First-principles data

W3Al2Si4 (space group C2)
functional: r²SCAN
net spin moment: 0.0 μB/atom

RbBSe$_3$ (space group #14)
functional: r²SCAN
net spin moment: 0.0 μB/atom

Tb$_2$Ni$_2$Sn (space group #127)
functional: r²SCAN+rVV10
remark: 4f moments left out
net spin moment: 0.0 μB/atom

Ca7Mg24ZnO32 (space group Fmmm)
functional: r²SCAN0
net spin moment: 0.0 μB/atom

Y6GaSe2S3 (space group C2/m)
functional: r²SCAN+rVV10
net spin moment: 0.0 μB/atom

K$_3$InP$_2$ (space group #72)
functional: HSE06
net spin moment: 0.0 μB/atom

Sr$_2$Rh$_2$Cu (space group #71)
functional: r²SCAN
net spin moment: 0.0 μB/atom

Bi$_{15}$PdSc$_{16}$S$_{48}$ (space group #1)
functional: r²SCAN
remark: the magnetic order is undecided
net spin moment: 0.0 μB/atom

ordered Sn$_{0.75}$Ge$_{0.25}$O$_2$ (space group #71)
functional: HSE06
net spin moment: 0.0 μB/atom

MgHg2Se2S (space group Cmc21)
functional: HSE06
net spin moment: 0.0 μB/atom

D019 ZrNi3 (space group P63/mmc)
functional: r²SCAN
net spin moment: 0.0 μB/atom

LaPd$_4$Au$_2$ (space group #139)
functional: r²SCAN
net spin moment: 0.0 μB/atom

PbZrO$_3$ (space group #87)
functional: r²SCAN
net spin moment: 0.0 μB/atom

RbVN2 (space group I-42d)
functional: r²SCAN
net spin moment: 0.0 μB/atom

TiNi$_2$ (space group #139)
functional: r²SCAN
net spin moment: 0.0 μB/atom

MgTi$_2$O$_4$ (space group #88)
functional: r²SCAN+U
net spin moment: 0.0 μB/atom

Ag2GeS3 (space group Cmc21)
functional: r²SCAN
net spin moment: 0.0 μB/atom

Sn$_3$Te$_2$Se (space group #164)
functional: r²SCAN+rVV10
net spin moment: 0.0 μB/atom

Nb$_{10}$Ge$_6$B (space group #162)
functional: r²SCAN
net spin moment: 0.0 μB/atom

PdHg$_8$As$_{15}$ (space group #1)
functional: r²SCAN+rVV10
net spin moment: 0.0 μB/atom

Re4As5S4 (space group F-43m)
functional: r²SCAN+rVV10
net spin moment: 0.0 μB/atom

AuGe$_{15}$Te$_8$Se$_8$ (space group #1)
functional: r²SCAN
net spin moment: 0.0 μB/atom

WZn7Ge8As12P4 (space group P1)
functional: r²SCAN
net spin moment: 0.0 μB/atom

Ba$_8$Zn$_7$SnAs$_8$F$_8$ (space group #119)
functional: r²SCANh
net spin moment: 0.0 μB/atom